compound; system; theory; remark; Arrhenius activation energy of molecular desorption at 250 °C [eV]; log10 of the prefactor of molecular desorption in s⁻¹ at 250 °C; log10 of the rate coefficient for molecular desorption in s⁻¹ at 150 °C; log10 of the rate coefficient for molecular desorption in s⁻¹ at 250 °C; log10 of the rate coefficient for molecular desorption in s⁻¹ at 350 °C; log10 of the rate coefficient for molecular desorption in s⁻¹ at 450 °C
wurtzite CoO(0001) with 5.7 bridging OH per nm² (a model of native cobalt oxide); butylphosphonic acid adsorbed, in-plane cell area 1.40 nm²; transition-state theory on r²SCAN+rVV10; not checked against measurements; 2.23; 20.9; -5.6; -0.5; 2.9; 5.4